Simulation summary

- Ba(110) in contact with orthorhombic perovskite-structured LaScO₃(100): r2SCAN+rVV10 with HSE06 band edges n-type barrier height 1.27 eV